Computed values

Task: estimate the LAK with a full core hole on r2SCAN geometries result for an O atom (neighbours In at 2.15 Å (which has 5 O), In at 2.21 Å (5 O), In at 2.28 Å (5 O), In at 2.28 Å (5 O)) in amorphous InGaZnO4 of low density (5.53 g/cm³) (defect-free, quenched sample 8, 1 eV broadening, energy scale calibrated to ZnO's measured peak) (remark: such values missed their lab check; a learned potential made the glass).
Answer: onset of the O K-edge absorption (where the cross-section reaches 0.25 Mb) 531.27 eV, centroid of the O K-edge absorption (over 528 to 548 eV) 538.29 eV, peak energy of the O K-edge absorption (1st of 3 peaks) 533.2 eV, peak energy of the O K-edge absorption (2nd of 3 peaks) 536.5 eV and peak energy of the O K-edge absorption (3rd of 3 peaks) 543.0 eV

Task: estimate the r2SCAN with half a core hole result for an O atom (neighbours Ga at 1.79 Å (which has 4 O), Zn at 1.90 Å (4 O), Ga at 1.96 Å (5 O)) in gallium zinc oxide (amorphous, 2 Ga per 1 Zn) (defect-free, quenched sample 1, 1 eV broadening, energy scale calibrated to ZnO's measured peak) (remark: such values missed their lab check; a learned potential made the glass).
Answer: onset of the O K-edge absorption (where the cross-section reaches 0.25 Mb) 532.56 eV, centroid of the O K-edge absorption (over 528 to 548 eV) 539.66 eV, peak energy of the O K-edge absorption (1st of 4 peaks) 534.5 eV, peak energy of the O K-edge absorption (2nd of 4 peaks) 537.4 eV, peak energy of the O K-edge absorption (3rd of 4 peaks) 539.8 eV and peak energy of the O K-edge absorption (4th of 4 peaks) 545.1 eV